Computed values

Formula; System; Functional; Remark; (0/-1) charge transition level above the VBM of amorphous Hf₀.₅Zr₀.₅O₂ [eV]
an O vacancy with added F near the interface of amorphous Hf0.5Zr0.5O2 on amorphous SiO2; 0.3 Å into the amorphous Hf0.5Zr0.5O2 from interface 1; HISS; "one site in one model; a metastable level in HSE06; includes a wider rearrangement of the stack; its depth differs with its charge; the same calculation in HSE06 missed its lab check"; 3.95